Computed values

Within PBEsol ΔSCF on r²SCAN+rVV10 geometries, a V atom (bonded to 4 O) of gaseous triisopropoxooxovanadium (VO(OiPr)3) (single molecule in vacuum) (remark: its lab check passed, but lacked some of these elements; less sure for a transition metal in a compound) is found to have a V 2p3/2 core-level shift relative to V bonded to O and 3 Cl in gas-phase VOCl3 of -2.04 eV.